[DFT (LDA)] sodium manganese trichloride (NaMnCl₃) (No. 148), -1.5% equibiaxial strain in (112̄0): largest local spin magnetic moment μ_spin = 4.598 μ_B
[DFT (r2SCAN)] aluminum selenide (Al₂Se₃) (No. 9), -1% equibiaxial strain in (001): static dielectric constant ε_0 = 8.4
[DFT-PBEsol] HfCuSn (P63mc), +2% uniaxial strain along [1-100], other dimensions held: lowest q = 0 optical phonon frequency ν_opt (minus sign if imaginary) = 91.06 cm-1
[DFT (r2SCAN)] La2TiTe (R-3m) (remark: not the ground state): volume = 33.2 Å^3/atom
[DD-r2SCANH] Ge1 Pt1 Zr1 (No. 216), -1.5% equibiaxial strain in (001): calculated band gap = 1.53 eV
[PET-OMAD-S (machine-learned potential)] Bi1 In1 O4 (No. 13), under biaxial strain of +3% in the (001) plane, other dimensions fixed (remark: without LO-TO splitting): maximum zone-center phonon frequency (no LO-TO splitting) = 584 cm-1
[hybrid DFT (HSE06)] VNiSb (F-43m), at 2.5 GPa (remark: without LO-TO splitting): maximum zone-center phonon frequency (no LO-TO splitting) = 213 cm-1
[hybrid DFT (HSE06)] K1 Na2 Rb1 S2 (No. 99) (remark: doubtful: it includes the strain energy of another functional's geometry): ΔH_mix relative to KNaS (P4/nmm) and RbNaS (P4/nmm) = 3.610 meV per atom